Computed values

formula & case & method & remark & result \\
\hline
clean germanium (111) surface with a 2×2 array of adatoms & reaction SbH3(g) → SbH2* + H* (dissociative adsorption; SbH2 goes to the Ge adatom and H to the Ge rest atom) at an adatom and the nearest rest atom (bare Ge and bare Ge), A = 1.66 nm² per surface cell & transition-state theory on rev-vdW-DF2//r2SCAN+rVV10 & r2SCAN+rVV10 missed its lab check on barriers; a barrierless path may exist; a lower path may exist & log₁₀ of the rate of crossing the barrier from the gas, per free site, in s⁻¹, at p = 1 Torr and T = 300 °C 1.5; log₁₀ of the rate of crossing the barrier from the gas, per free site, in s⁻¹, at p = 1 Torr and T = 400 °C 1.6; log₁₀ of the rate of crossing the barrier from the gas, per free site, in s⁻¹, at p = 1 Torr and T = 500 °C 1.7; lg(k/s⁻¹), adsorbed state → TS, at 300 °C 8.5; lg(k/s⁻¹), adsorbed state → TS, at 400 °C 8.9; lg(k/s⁻¹), adsorbed state → TS, at 500 °C 9.1 \\
Si0.5Ge0.5(100)-(2×1) slab whose dimer atoms each carry one H & reaction Si-H* + Si2Cl6 → Si-Si(SiCl3)Cl2* + HCl (ligand exchange on a hydrogen-ended surface; SiCl3 = trichlorosilyl), A = 1.22 nm² per surface cell & transition-state theory on RPBE//r2SCAN+rVV10 & not checked against measurements; one random arrangement of the alloy & log₁₀ of the rate of crossing the barrier from the gas, per free site, in s⁻¹, at p = 1 Torr and T = 100 °C -35.8; log₁₀ of the rate of crossing the barrier from the gas, per free site, in s⁻¹, at p = 1 Torr and T = 200 °C -28.1; log₁₀ of the rate of crossing the barrier from the gas, per free site, in s⁻¹, at p = 1 Torr and T = 300 °C -23.0; log₁₀ of the rate of crossing the barrier from the gas, per free site, in s⁻¹, at p = 1 Torr and T = 400 °C -19.4 \\
H-passivated Ge(001)-(2×1) & reaction SiH2Cl2(g) + H* → SiH2Cl* + HCl(g) (exchange with a surface group; the molecule's Si atom gives one of its own H atoms to the leaving group, and takes the surface's) at a surface Sn atom next to Ge, A = 2.56 nm² per surface cell & transition-state theory on ωB97M-V//r2SCAN+rVV10 & not checked against measurements & log₁₀ of the rate of crossing the barrier from the gas, per free site, in s⁻¹, at p = 1 Torr and T = 300 °C -11.2; log₁₀ of the rate of crossing the barrier from the gas, per free site, in s⁻¹, at p = 1 Torr and T = 400 °C -9.1; log₁₀ of the rate of crossing the barrier from the gas, per free site, in s⁻¹, at p = 1 Torr and T = 500 °C -7.5; lg(k/s⁻¹), adsorbed state → TS, at 300 °C -2.8; lg(k/s⁻¹), adsorbed state → TS, at 400 °C -0.4; lg(k/s⁻¹), adsorbed state → TS, at 500 °C 1.4 \\
F/NH-terminated β-Si3N4(0001) (6.0 F/nm², 6.0 NH/nm²) & etch step (*N)SiF3 + HCl(g) → *NH + SiClF3(g) (HCl breaking the last Si-N back bond; once the site has reacted with 2 HF), simulation cell of 1.50 nm² & transition-state theory on rev-vdW-DF2//r2SCAN+rVV10 & r2SCAN+rVV10 missed its lab check on barriers & base-10 logarithm of the reaction rate in s⁻¹ per unoccupied site, starting from the gaseous reactant at 1 Torr and 25 °C -14.9; base-10 logarithm of the reaction rate in s⁻¹ per unoccupied site, starting from the gaseous reactant at 1 Torr and 250 °C -7.6; base-10 logarithm of the reaction rate in s⁻¹ per unoccupied site, starting from the gaseous reactant at 1 Torr and 600 °C -3.6; log₁₀[k(25 °C)/s⁻¹] for reaction from the adsorbed complex -9.9; log₁₀[k(250 °C)/s⁻¹] for reaction from the adsorbed complex -1.0; log₁₀[k(600 °C)/s⁻¹] for reaction from the adsorbed complex 3.7 \\
α-cristobalite SiO2(101) with 4.9 F per nm² & ligand transfer F* + PCl3 → Cl* + PFCl2, which hands Cl to a top Si atom (originally bonded to 3 O and 1 F), 1.63 nm² cell & transition-state theory on rev-vdW-DF2//r2SCAN+rVV10 & r2SCAN+rVV10 missed its lab check on barriers & log10 of the rate per vacant site in s⁻¹ for barrier crossing from the gas phase, 1 Torr and 150 °C -20.2; log10 of the rate per vacant site in s⁻¹ for barrier crossing from the gas phase, 1 Torr and 250 °C -16.1; log10 of the rate per vacant site in s⁻¹ for barrier crossing from the gas phase, 1 Torr and 350 °C -13.3; log10 of the rate coefficient in s⁻¹ for crossing the activation barrier from the adsorbed state, 150 °C -11.8; log10 of the rate coefficient in s⁻¹ for crossing the activation barrier from the adsorbed state, 250 °C -7.3; log10 of the rate coefficient in s⁻¹ for crossing the activation barrier from the adsorbed state, 350 °C -4.2 \\
hydroxylated m-HfO2(-111), OH_t = 2.3 nm⁻² and OH_br = 2.3 nm⁻² (t = terminal, br = bridging) & reaction O-Sn(NMe2)3* + H2O → O-Sn(NMe2)2(OH)* + HNMe2 (co-reactant's ligand exchange; following O-H* + Sn(NMe2)4 → O-Sn(NMe2)3* + HNMe2; the grafted Sn is bonded to two O of the surface), A = 1.31 nm² per surface cell & transition-state theory on HSE06-D3(BJ)//r2SCAN+rVV10 & r2SCAN+rVV10 missed its lab check on barriers; a higher saddle may lie on the way; the barrier may be largely the molecule's release from another site & log₁₀ of the rate of crossing the barrier from the gas, per free site, in s⁻¹, at p = 1 Torr and T = 300 °C 1.1; log₁₀ of the rate of crossing the barrier from the gas, per free site, in s⁻¹, at p = 1 Torr and T = 400 °C 1.3; lg(k/s⁻¹), adsorbed state → TS, at 100 °C -4.5; lg(k/s⁻¹), adsorbed state → TS, at 200 °C -0.6; lg(k/s⁻¹), adsorbed state → TS, at 300 °C 1.9; lg(k/s⁻¹), adsorbed state → TS, at 400 °C 3.7 \\
H-passivated GaN(0001) & reaction GeH4(g) + H* → GeH3* + H2(g) (exchange with a surface group; the molecule's H atom bonds to the surface group's H atom, and the rest of the molecule stays on the surface) at a surface Ga atom, θ_H = 0.75 ML, cell area 1.05 nm² & transition-state theory on HSE06-D3(BJ)//r2SCAN+rVV10 & not checked against measurements & log₁₀ of the rate of crossing the barrier from the gas, per free site, in s⁻¹, at p = 1 Torr and T = 700 °C 1.6; log₁₀ of the rate of crossing the barrier from the gas, per free site, in s⁻¹, at p = 1 Torr and T = 900 °C 1.9; log₁₀ of the rate of crossing the barrier from the gas, per free site, in s⁻¹, at p = 1 Torr and T = 1100 °C 2.2; lg(k/s⁻¹), adsorbed state → TS, at 700 °C 6.8; lg(k/s⁻¹), adsorbed state → TS, at 900 °C 7.7; lg(k/s⁻¹), adsorbed state → TS, at 1100 °C 8.3 \\
diamond(100)-(2×1):H, one H on each dimer atom & etch step (*C)CH3 + H(g) → *C• + CH4(g) (H• breaking the last C-C back bond; once the site has reacted with 2 H2), surface area of 1.01 nm² per cell & transition-state theory on rev-vdW-DF2//r2SCAN+rVV10 & r2SCAN+rVV10 missed its lab check on barriers; semilocal DFT tends to lower or remove radicals' barriers & log10 of the rate per vacant site in s⁻¹ for barrier crossing from the gas phase, 1 Torr and 25 °C 1.3; log10 of the rate per vacant site in s⁻¹ for barrier crossing from the gas phase, 1 Torr and 250 °C 3.1; log10 of the rate per vacant site in s⁻¹ for barrier crossing from the gas phase, 1 Torr and 600 °C 4.2; log10 of the rate coefficient in s⁻¹ for crossing the activation barrier from the adsorbed state, 25 °C 6.4 \\
amorphous InGaZnO4 with 6.9 OH per nm² & reaction O-InEt2* + H2O → O-InEt(OH)* + C2H6 (co-reactant's ligand exchange; following O-H* + InEt3 → O-InEt2* + C2H6; the grafted In is bonded to two O of the surface), 1.16 nm² cell & transition-state theory on r2SCAN+rVV10 & this method missed its lab check on barriers; one patch of a glass that a learned potential made; other bonds change too; the barrier may be largely the molecule's release from another site & base-10 logarithm of the forward reaction rate (s⁻¹ per vacant site) for the gaseous reactant at 1 Torr and 200 °C -1.4; base-10 logarithm of the forward reaction rate (s⁻¹ per vacant site) for the gaseous reactant at 1 Torr and 300 °C -0.8; base-10 logarithm of the forward reaction rate (s⁻¹ per vacant site) for the gaseous reactant at 1 Torr and 400 °C -0.4; log10(k_f/s⁻¹) at 100 °C starting from the adsorbed pre-reaction complex -3.8; log10(k_f/s⁻¹) at 200 °C starting from the adsorbed pre-reaction complex -0.4; log10(k_f/s⁻¹) at 300 °C starting from the adsorbed pre-reaction complex 1.8 \\
pristine Al(111) surface & reaction GeH4 → GeH3* + H* (dissociative adsorption), A = 1.10 nm² per surface cell & transition-state theory on RPBE//r2SCAN+rVV10 & r2SCAN+rVV10 missed its lab check on barriers & log₁₀ of the rate of crossing the barrier from the gas, per free site, in s⁻¹, at p = 1 Torr and T = 100 °C -7.6; log₁₀ of the rate of crossing the barrier from the gas, per free site, in s⁻¹, at p = 1 Torr and T = 200 °C -5.2; log₁₀ of the rate of crossing the barrier from the gas, per free site, in s⁻¹, at p = 1 Torr and T = 300 °C -3.6; log₁₀ of the rate of crossing the barrier from the gas, per free site, in s⁻¹, at p = 1 Torr and T = 400 °C -2.5 \\
AlN(10-10), with one NH2 on each top Al and one H on each top N & reaction N-AlMeCl* + NH2 → N-AlCl(NH2)* + Me (ligand's substitution by a radical; following N-H* + AlMe2Cl → N-AlMeCl* + CH4; the grafted Al is bonded to one N and one NH2 of the surface), 0.93 nm² cell & transition-state theory on RPBE//r2SCAN+rVV10 & not checked against measurements & base-10 logarithm of the forward reaction rate (s⁻¹ per vacant site) for the gaseous reactant at 1 Torr and 100 °C -12.6; base-10 logarithm of the forward reaction rate (s⁻¹ per vacant site) for the gaseous reactant at 1 Torr and 200 °C -9.4; base-10 logarithm of the forward reaction rate (s⁻¹ per vacant site) for the gaseous reactant at 1 Torr and 300 °C -7.2; base-10 logarithm of the forward reaction rate (s⁻¹ per vacant site) for the gaseous reactant at 1 Torr and 400 °C -5.7 \\
SrTiO3(001) (tetragonal phase, TiO2 termination, no adsorbates) & etch step CH2F2(g) → CH2F (on 1 O and 1 Ti) + F (on 1 Ti) (CH2F2 breaking its C-F bond), surface area of 1.21 nm² per cell & transition-state theory on RPBE//r2SCAN+rVV10 & not checked against measurements & log10 of the rate per vacant site in s⁻¹ for barrier crossing from the gas phase, 1 Torr and 25 °C -23.0; log10 of the rate per vacant site in s⁻¹ for barrier crossing from the gas phase, 1 Torr and 250 °C -12.7; log10 of the rate per vacant site in s⁻¹ for barrier crossing from the gas phase, 1 Torr and 600 °C -7.0 \\